DFT results

HISS gives In substituting for Al in VMoMnFeAl [R3m] (1 in 7) a density of states within about 0.4 eV of the Fermi level of 0.374 states/eV per atom.
DFT (r2SCAN) gives Mg on the Ni site (Mg_Ni) (4-fold site) in tetragonal CuNi5Te8 [I-4m2, tetragonal] (1 of 10 replaced) a density of states within about 0.4 eV of the Fermi level of 0.615 states/eV per atom.
DFT (PBEsol) predicts that Zr on the Ti site (Zr_Ti) in cubic TiRh7 [Fm-3m, cubic] (1 of 4 replaced) has a density of states within about 0.4 eV of the Fermi level of 0.985 states/eV per atom.
OFR2 gives orthorhombic Ba2Pt4AsP [F222, orthorhombic] a density of states within about 0.4 eV of the Fermi level of 0.377 states/eV per atom and an energy of mixing from BaPt2P and BaPt2As in the I41/amd structure of -7.792 meV/atom.
DFT (PBEsol) gives Ti10Ga6N [P-31m] a density of states within about 0.4 eV of the Fermi level of 0.917 states/eV per atom.
HISS gives a neutral Se vacancy defect (Vac_Se) (next to 1 Mo and 2 Re) in orthorhombic Mo3ReS4Se4 [Pmm2, orthorhombic] (supercell size: 24 atoms) (remark: doubtful: the average over energy may be far from the value at the Fermi level itself, and can even change the other way) a density of states within about 0.4 eV of the Fermi level of 0.057 states/eV per atom.
rev-vdW-DF2 gives a neutral Pt vacancy defect (Vac_Pt) in cubic MgScRhPt [F-43m, cubic] (supercell size: 32 atoms) a density of states within about 0.4 eV of the Fermi level of 0.455 states/eV per atom.
DFT (r2SCAN) gives L12 CrNi3 [Pm-3m, cubic] a density of states within about 0.4 eV of the Fermi level of 1.177 states/eV per atom, a spin polarisation near the Fermi level of 64.89 % and a largest spin moment on one atom of 2.792 μB.
DFT (PBEsol) gives rhombohedral TiAlBr6 [R-3, rhombohedral] a density of states within about 0.4 eV of the Fermi level of 0.442 states/eV per atom, a spin polarisation near the Fermi level of 89.16 % and a largest spin moment on one atom of 0.836 μB.
DFT (PBEsol) gives a neutral S vacancy defect (Vac_S) (next to 2 Cr and 1 Ta) in monoclinic Ta2CrS6 [C2/m, monoclinic] (supercell size: 36 atoms) a density of states within about 0.4 eV of the Fermi level of 0.301 states/eV per atom, a spin polarisation near the Fermi level of -18.76 %, a net spin moment of the cell of 10.6 μB and a largest spin moment on one atom of 3.372 μB.
TM gives hexagonal TiPo [P63/mmc, hexagonal] a density of states within about 0.4 eV of the Fermi level of 0.950 states/eV per atom.
DFT (LDA) gives MnFe3Ni [Fmm2] a density of states within about 0.4 eV of the Fermi level of 1.257 states/eV per atom, a spin polarisation near the Fermi level of 14.76 % and a largest spin moment on one atom of 2.255 μB.
DFT (r2SCAN) predicts that N substituting for C (site 2 of 2) in Ti4C3S [P63/mmc] (5.56% N) has a density of states within about 0.4 eV of the Fermi level of 0.308 states/eV per atom.
DFT (r2SCAN) gives Cd substituting for Ga (site 2 of 3) in Mg2NiGa8 [Cmmm] (1 in 24) a density of states within about 0.4 eV of the Fermi level of 0.332 states/eV per atom.
DFT (r2SCAN) gives monoclinic Mg9La16Y2 [Cm, monoclinic] (two solute atoms far from each other) a density of states within about 0.4 eV of the Fermi level of 1.154 states/eV per atom and an interaction energy of the pair (negative for attraction) of -0.028 eV.
DFT (r2SCAN) gives Hg on the Ga site (Hg_Ga) (14-fold site) in tetragonal Ir3PtGa4 [P4/mmm, tetragonal] (1 of 16 replaced) a density of states within about 0.4 eV of the Fermi level of 0.249 states/eV per atom.
hybrid DFT (HSE06) gives Si on the Ga site (Si_Ga) in rhombohedral Sc3Rh4Ga [R-3m, rhombohedral] (1 of 4 replaced) a density of states within about 0.4 eV of the Fermi level of 0.263 states/eV per atom.
r2SCAN+D3(BJ) predicts that Ga on the Sc site (Ga_Sc) in AlB2-type scandium diboride (with 25% gallium) has a density of states within about 0.4 eV of the Fermi level of 0.287 states/eV per atom.
DFT (PBEsol) gives Y on the La site (Y_La) in monoclinic LaNi2O4 [C2/c, monoclinic] (1 of 4 replaced) (remark: doubtful: it relaxed to a cell whose proportions differ from the given one's by over 8%) a density of states within about 0.4 eV of the Fermi level of 0.597 states/eV per atom, a spin polarisation near the Fermi level of -49.66 %, a net spin moment of the cell of 3.998 μB and a largest spin moment on one atom of 0.417 μB.
TASK gives Si on the Ge site (Si_Ge) (12-fold site) in rhombohedral LaGe3 [R-3m, rhombohedral] (with 2.78% silicon) (remark: doubtful) a density of states within about 0.4 eV of the Fermi level of 0.409 states/eV per atom.
DFT (PBEsol) predicts that rhombohedral Cu6Zn [R-3, rhombohedral] has a density of states within about 0.4 eV of the Fermi level of 0.303 states/eV per atom.
BEEF-vdW predicts that orthorhombic W4PtCuAl10 [Fmmm, orthorhombic] has a density of states within about 0.4 eV of the Fermi level of 0.358 states/eV per atom.
hybrid DFT (HSE06) predicts that tetragonal TaNbW6 [P4/mmm, tetragonal] has a density of states within about 0.4 eV of the Fermi level of 0.334 states/eV per atom.
SG4 predicts that Ta substituting for In in PtIn2 [Fm-3m] (1 in 16) has a density of states within about 0.4 eV of the Fermi level of 0.478 states/eV per atom.